First-principles data

Formula & Case & Method & Remark & Fermi contact coupling of 91Zr at the atom carrying the most spin, charge state +1 [MHz] \\
\hline
an O vacancy near the interface of amorphous Hf0.5Zr0.5O2 on amorphous SiO2 & 5.6 Å into the amorphous Hf0.5Zr0.5O2 from interface 1, at a site bonded to 3 Zr & HSE06 hybrid DFT & one site in one model; this method missed its lab check & -94.1 \\